Calculated properties

| Formula | Space group | Case | Functional | Remark | Result |
|---|---|---|---|---|---|
| TaNbN2 | P-3m1 | - | DFT-r2SCAN | - | cell length a 2.917 Å; lattice constant c 17.62 Å; ρ 11.58 g/cm3; mean nearest-neighbor separation 2.225 Å |
| AlGeHSr | P3m1 | +2% biaxial strain in the (10-10) plane | SevenNet-0 (machine-learned potential) | - | mean atomic volume 20.3 A^3/atom |
| Cr3BP | Cmcm | - | SevenNet-0 (machine-learned potential) | doubtful: it relaxed to a cell whose proportions differ from the given one's by over 8% | enthalpy of formation -0.43 eV per atom |
| AuNiPdZn$_{3}$ | I4/mmm | - | DFT-HSE06 | - | mean atomic volume 13.9 A^3/atom |